[optB86b-vdW on r2SCAN geometries] WC (tungsten carbide) (No. 187), zirconium substituting for tungsten, element-rich limits at μ_i = μ_i(pure element) or where a vacancy formation energy reaches zero, other compounds neglected (remark: not checked against measurements; may not be converged with the cell's size): solution energy (W-rich, Zr from bulk Zr) = 0.94 eV, solution energy (C-rich, Zr from bulk Zr) = 0.45 eV